Simulation summary

## NbMo (Cmme)
vdW-DF results
mean atomic volume: 17 Å^3/atom